Simulation summary

Mo in No. 229, Bi solute atom at the (110) surface, (5 4 -1) vicinal without reconstruction, 11.5 Å wide terraces separated by steps running along [1-11], Bi–Bi spacing 8.1 Å parallel to the steps, with respect to Bi replacing an outermost-layer Mo atom midway between steps by r²SCAN+rVV10 on rescaled PBEsol geometries (remark: not checked against measurements) -> site energy (in place of a step-edge Mo atom) -0.62 eV, site energy (attached to the step as an adatom, with the extra Mo atom at the bulk's energy) -0.63 eV, site energy (as an adatom on the terrace, with the extra Mo atom at the bulk's energy) -0.04 eV
Ru in No. 194, Co solute atom at the (0001) surface, type-B close-packed step (triangular microfacet) of the unreconstructed (01-19) vicinal face, alternating A and B steps at a mean spacing of 10.5 Å, Co coverage of one per 8.1 Å of step, with respect to Co replacing a first-layer Ru atom in the center of the terrace by DFT-PBEsol (remark: not checked against measurements) -> site energy (in place of a step-edge Ru atom) -0.16 eV, site energy (in place of a top-layer Ru atom at the step's foot) 0.20 eV, site energy (attached to the step as an adatom, with the extra Ru atom at the bulk's energy) 0.29 eV, site energy (as an adatom on the terrace, with the extra Ru atom at the bulk's energy) 1.01 eV
Ir in No. 225, W solute atom at the (111) surface, (332) vicinal, no reconstruction, step B (close-packed, triangular microfacet), 12.5 Å terraces, 1 W/8.1 Å of step, vs. first-layer W_Ir at mid-terrace by r²SCAN+rVV10 on rescaled PBEsol geometries (remark: not checked against measurements) -> site energy (in place of a step-edge Ir atom) 0.07 eV, site energy (in place of a top-layer Ir atom at the step's foot) -0.46 eV, site energy (attached to the step as an adatom, with the extra Ir atom at the bulk's energy) 1.17 eV, site energy (as an adatom on the terrace, with the extra Ir atom at the bulk's energy) 2.25 eV
Al<sub>3</sub>Sc in No. 221, Cu substituting for Sc at the (111) antiphase boundary, shift vector (1/2)[1-10], taking its bulk site as zero by PBEsol on rescaled r²SCAN geometries (VASP) (remark: not checked against measurements; the reference site may not be converged; a lower structure may be missing) -> site energy (1.2 Å from the fault's middle, beside 11 Al and 1 Sc) -0.642 eV, site energy (3.5 Å from the fault's middle, beside 12 Al) -0.143 eV
Cu in No. 225, Ga solute atom at the (111) surface, (332) vicinal, no reconstruction, step B (close-packed, triangular microfacet), 11.7 Å terraces, 1 Ga/7.6 Å of step, vs. first-layer Ga_Cu at mid-terrace by DFT-PBEsol (remark: not checked against measurements; sensitive to the k-mesh) -> site energy (in place of a step-edge Cu atom) -0.07 eV, site energy (in place of a top-layer Cu atom at the step's foot) 0.29 eV, site energy (attached to the step as an adatom, with the extra Cu atom at the bulk's energy) 0.28 eV, site energy (as an adatom on the terrace, with the extra Cu atom at the bulk's energy) 0.88 eV
Ag in No. 225, Bi replacing Ag at the coherent twin interface with (111) twin plane, with respect to the same site in the bulk by RPBE on rescaled r²SCAN geometries (VASP) (remark: not checked against measurements) -> site energy (0.0 Å from the fault's middle, in hexagonal stacking) -0.018 eV, site energy (2.4 Å from the fault's middle, in cubic stacking) -0.009 eV
AlN in F-43m, interstitial Li at the intrinsic stacking fault on (111), charge +1, relative to its lowest site in the bulk on the polar fault's lower-energy side by PBEsol on rescaled r²SCAN geometries (VASP) (remark: not checked against measurements; uncertain by about 0.02 eV from the potential step across the fault) -> site energy (1.4 Å from the fault's middle towards the cation face, beside 3 N) 0.477 eV, site energy (4.1 Å from the fault's middle towards the cation face, beside 4 N) 0.003 eV
CdSe in No. 186, P solute atom at an Se lattice site near the I2 SF on (0001), net charge -1, measured from its energy in the bulk on whichever side of the polar fault is lower in energy by r²SCAN (VASP) (remark: not checked against measurements; uncertain by about 0.01 eV from the potential step across the fault) -> site energy (0.4 Å from the fault's middle towards the anion face, in cubic stacking) 0.014 eV, site energy (3.1 Å from the fault's middle towards the cation face, in cubic stacking) -0.003 eV, site energy (4.0 Å from the fault's middle towards the anion face, in hexagonal stacking) 0.043 eV, site energy (11.1 Å from the fault's middle towards the anion face, in hexagonal stacking) 0.051 eV